At the DFT-r2SCAN level, InSc2C (P63/mmc) shows a heat of formation of -0.68 eV/atom.
At the DFT-r2SCAN level, SrPdAg2In (Imm2) shows a maximum ρλ over the transport axes of 16.8 ×10⁻¹⁶ Ω m².
According to DFT-r2SCAN, UYLaO6 (P-31c) has a number of 6d electrons per uranium atom in filled states of 1.7, a VBM-referenced center of mass of the occupied U 6d partial DOS of -2.96 eV, a number of 5f electrons per uranium atom in filled states of 2.4, a VBM-referenced center of mass of the occupied U 5f partial DOS of -1.63 eV, a number of 2p electrons per oxygen atom in filled states of 4.7 and a VBM-referenced center of mass of the occupied O 2p partial DOS of -1.78 eV.
According to r2SCAN+rVV10, C22H28Cl6O2Sn2 (P-1) has a volume of 11.0 Å^3/atom.